{"compound": "rhombohedral Cd2KMg2P3", "space_group": "No. 166", "method": "PET-OMat-S (machine-learned potential)", "C44 [GPa]": 19.86, "polycrystalline Poisson's ratio ν (Hill average)": 0.239, "v_L (polycrystal) [km s⁻¹]": 4.619, "polycrystalline shear wave velocity [km s⁻¹]": 2.705, "θ_D from elastic constants [K]": 308.4}
{"compound": "tetragonal GaInZr2", "space_group": "No. 123", "method": "HSE06 hybrid DFT", "remark": "without LO-TO splitting", "maximum zone-center phonon frequency (no LO-TO splitting) [cm⁻¹]": 220}